Simulation summary

AlLu<sub>4</sub>SiNO<sub>8</sub> (P2<sub>1</sub>/c, monoclinic) / DFT-PBEsol / mean distance from the Lu site to its first shell of neighbours: 2.273 Å